Calculated properties

rev-vdW-DF2 gives Zn2Y3Si (P4/mmm) a density of states within about 0.2 eV of the Fermi energy of 0.691 states/eV per atom.
DFT-HSE06 predicts that WHf (P2_1/m) has a density of states within about 0.2 eV of the Fermi energy of 0.732 states/eV per atom and a mean Fermi speed of 4.423 10⁵ m/s.
AM05 predicts that TiAs (titanium arsenide) (P4/nmm) has a density of states within about 0.2 eV of the Fermi energy of 0.661 states/eV per atom and a mean Fermi speed of 3.814 10⁵ m/s.
DFT-r2SCAN predicts that D022 titanium trialuminide has a density of states within about 0.2 eV of the Fermi energy of 0.406 states/eV per atom, a mean Fermi speed of 5.016 10⁵ m/s, a shear modulus (VRH average) of 97.04 GPa, an E_VRH of 227.5 GPa, an elastic stiffness c11 of 210.3 GPa and an elastic stiffness c12 of 92.40 GPa. In experiments on it, the shear modulus is 93 GPa (tI8, polycrystal, average of single-crystal constants), the Young's modulus is 217 GPa, the C11 is 217.7 GPa (tetragonal, single crystal) and the C12 is 57.7 GPa (tetragonal, single crystal).
DFT-PBEsol gives Ni4PtMn (Cmmm) (uniaxial [100] strain of +1.5%) a density of states within about 0.2 eV of the Fermi energy of 1.055 states/eV per atom, a degree of spin polarisation around E_F of -32.12 %, a highest spin moment of any atom of 3.290 μ_B, a strain energy per atom of 1.515 meV per atom and a σ (uniaxial, tension positive) of 2.790 GPa.
r2SCAN+SOC gives Cu4RhNb (F-43m) (remark: doubtful: the average over energy may be far from the value at the Fermi level itself, and can even change the other way) a density of states within about 0.2 eV of the Fermi energy of 0.287 states/eV per atom.
DFT-r2SCAN gives CuZn2Ge (P63/mmc) a density of states within about 0.2 eV of the Fermi energy of 0.312 states/eV per atom.
r2SCAN+rVV10 predicts that WNbS4 (P2/m) has a density of states within about 0.2 eV of the Fermi energy of 0.516 states/eV per atom, a shear modulus (VRH average) of 29.52 GPa, an E_VRH of 73.59 GPa and a Poisson's ratio (Hill) of 0.246.
TPSS gives bcc niobium metal a density of states within about 0.2 eV of the Fermi energy of 1.546 states/eV per atom and a mean Fermi speed of 5.533 10⁵ m/s.
DFT-r2SCAN predicts that WRu2Ni (I4/mmm) (on the lattice of WCo2Ni) has a density of states within about 0.2 eV of the Fermi energy of 0.824 states/eV per atom, a mean Fermi speed of 4.901 10⁵ m/s and a highest spin moment of any atom of 0.000 μ_B.
BEEF-vdW gives HfZrB4 (Immm) (on the lattice of HfTaB4) a density of states within about 0.2 eV of the Fermi energy of 0.101 states/eV per atom.
LDA (VWN) predicts that ZnTi (P4/mmm) has a density of states within about 0.2 eV of the Fermi energy of 1.055 states/eV per atom and a mean Fermi speed of 3.043 10⁵ m/s.
DFT-r2SCAN predicts that Sr2PtAuN (P4/mmm) has a density of states within about 0.2 eV of the Fermi energy of 0.401 states/eV per atom, a Drude plasma energy ħω_p averaged over directions of 4.286 eV, a basal-plane Drude plasma energy ħω_p of 3.461 eV, an intraband plasma frequency ω_p (E ∥ c) of 5.582 eV, a ρ_0λ averaged over transport directions of 16.54 10⁻¹⁶ Ω m² and a resistivity–mean free path product in the basal plane of 27.24 10⁻¹⁶ Ω m².
MS2 predicts that PdNiMnSe6 (P312) (remark: not the ground state) has a density of states within about 0.2 eV of the Fermi energy of 0.298 states/eV per atom, a degree of spin polarisation around E_F of 16.72 % and a highest spin moment of any atom of 2.991 μ_B.
SCAN gives CoPdSi (F-43m) (on the lattice of IrPdSi) a density of states within about 0.2 eV of the Fermi energy of 0.470 states/eV per atom, a mean Fermi speed of 5.709 10⁵ m/s, a degree of spin polarisation around E_F of -43.00 % and a highest spin moment of any atom of 0.687 μ_B.
r2SCAN+rVV10 gives Co3NiMn4 (Im-3m) a density of states within about 0.2 eV of the Fermi energy of 0.614 states/eV per atom, a degree of spin polarisation around E_F of 83.57 % and a highest spin moment of any atom of 3.269 μ_B.
HISS predicts that Pt3Ti5 (P-4m2) has a density of states within about 0.2 eV of the Fermi energy of 0.432 states/eV per atom.
HSEsol gives Ag2Sb (Fm-3m) (in the unit cell of Rh2Sb) a density of states within about 0.2 eV of the Fermi energy of 0.250 states/eV per atom and a mean Fermi speed of 13.67 10⁵ m/s.
DFT-HSE06 gives Au5Ag (P4/mmm) a density of states within about 0.2 eV of the Fermi energy of 0.252 states/eV per atom.
r2SCAN+SOC predicts that Sc4As3S (Cmmm) has a density of states within about 0.2 eV of the Fermi energy of 0.232 states/eV per atom.
DFT (LDA) gives Mn2ScSi2 (I4/mmm) a density of states within about 0.2 eV of the Fermi energy of 0.626 states/eV per atom, a degree of spin polarisation around E_F of 24.02 % and a highest spin moment of any atom of 1.617 μ_B.
DFT-r2SCAN predicts that CdPd5 (P4/mmm) has a density of states within about 0.2 eV of the Fermi energy of 1.283 states/eV per atom.
PBEsol+SOC gives MoMnTi (Imma) a density of states within about 0.2 eV of the Fermi energy of 0.799 states/eV per atom, a highest spin moment of any atom of 1.256 μ_B and a largest single-atom μ_orb (magnitude) of 0.006 μ_B.
AM05 predicts that GaRh2CaSi (I4mm) has a density of states within about 0.2 eV of the Fermi energy of 0.407 states/eV per atom.
SCAN+rVV10 gives AuPd3 (I4/mmm) (biaxially strained by -2.25% in the (100) plane, cell otherwise fixed) a density of states within about 0.2 eV of the Fermi energy of 1.386 states/eV per atom, a mean Fermi speed of 2.699 10⁵ m/s, a strain energy per atom of 20.03 meV per atom and a mean in-plane stress σ_∥ (positive = tensile) of -10.47 GPa.
DFT-HSE06 gives BaCaIrAgN (Imma) (+1% biaxial strain in the (001) plane) a density of states within about 0.2 eV of the Fermi energy of 0.368 states/eV per atom, a strain energy per atom of 2.829 meV per atom and a mean in-plane stress σ_∥ (positive = tensile) of 1.986 GPa.
GAM predicts that Ru3Ti (Pm-3m) has a density of states within about 0.2 eV of the Fermi energy of 1.307 states/eV per atom and a mean Fermi speed of 3.903 10⁵ m/s.
DFT-r2SCAN predicts that ZnNiPtAl (I-4m2) has a density of states within about 0.2 eV of the Fermi energy of 0.300 states/eV per atom, a mean Fermi speed of 7.910 10⁵ m/s, a Drude plasma energy ħω_p averaged over directions of 6.828 eV, a basal-plane Drude plasma energy ħω_p of 5.611 eV, an intraband plasma frequency ω_p (E ∥ c) of 8.769 eV and a ρ_0λ averaged over transport directions of 10.52 10⁻¹⁶ Ω m².
DFT-r2SCAN predicts that Y6AlGaN2 (Fm-3m) (+4.5% shear strain between [110] and [001]) has a density of states within about 0.2 eV of the Fermi energy of 0.383 states/eV per atom, a strain energy per atom of 9.275 meV per atom and a shear stress τ of 3.062 GPa.
AM05 predicts that CoAlSi (P21/m) has a density of states within about 0.2 eV of the Fermi energy of 0.486 states/eV per atom.
vdW-DF-cx gives CoNiAgIr (Pmm2) (+1% uniaxial strain along [010], other dimensions held) a density of states within about 0.2 eV of the Fermi energy of 1.421 states/eV per atom, a mean Fermi speed of 1.991 10⁵ m/s, a degree of spin polarisation around E_F of -45.60 % and a highest spin moment of any atom of 1.649 μ_B.
DFT-PBEsol predicts that Pd2GeSi (P4mm) has a density of states within about 0.2 eV of the Fermi energy of 0.253 states/eV per atom, a shear modulus (VRH average) of 48.22 GPa, an E_VRH of 131.3 GPa, a Drude plasma energy ħω_p averaged over directions of 5.488 eV, a basal-plane Drude plasma energy ħω_p of 5.234 eV and an intraband plasma frequency ω_p (E ∥ c) of 5.964 eV.